We ran DFT (r2SCAN) on ordered NaBa0.5Sr0.5Sb [#115] and found that its mean atomic volume is 39.2 Å3/atom. We ran hybrid DFT (HSE06) on GdCuO2 [#194] and found that its mean atomic volume is 16.1 Å3/atom.